Simulation summary

Task: estimate the B3LYP-D4/C-PCM with no outer waters result for the aqueous [TaO(C₆H₄NO₂)(OH)₃]⁻ ion (distorted octahedral, singlet, ligand bound by 1 carboxyl O and 1 ring N; ligand, in any protonation state: picolinate).
Answer: Ta–O_carboxyl bond distance 2.152 Å, d(Ta–N_ring) 2.455 Å, r(Ta-oxo) 1.787 Å, minimum tantalum–oxygen bond length to an OH ligand 1.988 Å and longest Ta–OH bond length 1.993 Å